Compound & Space group & Functional & Lowest zone-center optical phonon frequency (negative if imaginary) [cm⁻¹] \\
\hline
Al$_4$Rh$_5$Zr & P4/mmm & SevenNet-0 (machine-learned potential) & 48.20 \\